Computed values

Tc on Al's site in α-Al2O3 (space group R-3c) (charge 0, spin 1, about C1 symmetry) was studied in PBEsol on HSE06 geometries, where its net spin on all the Al atoms equals 0.04 electrons, its net spin on all the O atoms equals 0.40 electrons and its net spin on all the Tc atoms equals 1.55 electrons.